According to DD-PBE0 on HSE06 geometries, the Ge–vacancy complex (Ge<sub>Ga</sub>–V<sub>Ga</sub>) in wurtzite gallium nitride (P6<sub>3</sub>mc) (defect charge +1, electron spin 3/2, point symmetry ~C1) (remark: the ground state is unsure) has an integrated spin density summed over all Ga sites of -0.03 electrons, an integrated spin density summed over all Ge sites of 0.00 electrons and an integrated spin density summed over all N sites of 3.03 electrons.
According to r²SCAN on HSE06 geometries, the H–O complex (H<sub>i</sub>–O<sub>i</sub>) in monoclinic IGZO (InGaZnO<sub>4</sub>) (P2/m) (Ga/Zn row ordering, 0 charge state, spin-1/2, near-C1 symmetry) (remark: this charge is never the stable one) has an integrated spin density summed over all Ga sites of -0.01 electrons, an integrated spin density summed over all H sites of 0.00 electrons, an integrated spin density summed over all In sites of 0.00 electrons, an integrated spin density summed over all O sites of 0.98 electrons and an integrated spin density summed over all Zn sites of 0.02 electrons.
At the DD-PBE0 on HSE06 geometries level, the Si–vacancy complex (Si<sub>Ga</sub>–V<sub>Ga</sub>) in β-gallium oxide (defect charge -1, electron spin 1/2, sites Ga (CN 4, ⟨Ga–O⟩ = 1.84 Å) and Ga (CN 4, ⟨Ga–O⟩ = 1.84 Å), point symmetry close to Cs) (remark: this charge is never the stable one) shows an integrated spin density summed over all Ga sites of -0.01 electrons, an integrated spin density summed over all O sites of 1.02 electrons and an integrated spin density summed over all Si sites of 0.00 electrons.